We ran r²SCAN with HSE06 band edges on silicon replacing gallium in defect chalcopyrite zinc selenogallate (Wyckoff 2c, x = 0, y = 0.5, z = 0.25, in the chemical potential limit that most favors the defect) and found that its formation energy at the VBM for charge state +1 is -0.93 eV and its formation energy at the VBM for charge state -1 is 3.98 eV. When the (0 0 1) facet of SrIr2B2 (Fddd) (terminated by Ir over SrB2) is calculated with r2SCAN, the γ_surf is 1.95 J m⁻².